Formula, Case, Method, Remark, Result
Ru(0001) (clean surface), "reaction Ru(tmm)(CO)3 → Ru(tmm)(CO)2* + CO* (Ru(tmm)(CO)3 = tricarbonyl(trimethylenemethane)ruthenium) at a full inhibitor layer of CF3C2H4SH (bound by CF3C2H4SH → C3H4SF3* + ½ H2; 5.7 per nm²), less one molecule per cell,, cell footprint 1.57 nm²", r²SCAN+rVV10, "the inhibitors move aside, over an unknown barrier; the reference layer relaxed to a lower form", reacting Ru-C distance at the transition state (shorter of two) 1.96 Å; reacting Ru-C distance at the transition state (longer of two) 2.16 Å; reacting Ru-Ru distance at the transition state 2.65 Å
bare Cu(110), "reaction Ru(tmm)(CO)3 → Ru(CO)3* + tmm* (Ru(tmm)(CO)3 = tricarbonyl(trimethylenemethane)ruthenium) at a full inhibitor layer of (dimethylamino)trimethylsilane (bound by SiMe3(NMe2) → SiC5H14N* + ½ H2; 1.9 per nm²), 1.08 nm² cell", r²SCAN+rVV10, "a surface atom is drawn up, over an unknown barrier; the inhibitors move aside, over an unknown barrier", reacting Ru-C distance at the transition state (shortest of 4) 2.59 Å; reacting Ru-C distance at the transition state (longest of 4) 4.48 Å; reacting Ru-Cu distance at the transition state 3.11 Å; reacting C-Cu distance at the transition state 3.90 Å